Calculations on CsTa(PO4)2 in C2/m, monoclinic with r²SCAN+rVV10 yield a formation energy of -2.7 eV/atom.

Calculations on K2ZnTe2 in Ibam with r²SCAN+rVV10 yield a formation energy of -1.0 eV/atom.

Calculations on Cu6CrO8 in P-1, triclinic with DFT (r2SCAN) yield a formation energy of -1.0 eV/atom.

With r²SCAN+rVV10, we obtain for Li2HgCl4 in I-42m, tetragonal a formation energy of -1.5 eV/atom.

With DFT (r2SCAN), we obtain for ZrTi2H4 in I4_1/a, tetragonal a formation energy of -0.5 eV/atom.

With DFT (r2SCAN), we obtain for Ba6Au3In in P2_1/m, monoclinic a formation energy of -0.6 eV/atom.

Calculations on Mn5Os3 in Amm2, orthorhombic (without spin polarization) with DFT (r2SCAN) yield a formation energy of 0.3 eV/atom.

Calculations on Al5O3N3 in Pmm2, orthorhombic with DFT (r2SCAN) yield a formation energy of -2.3 eV/atom.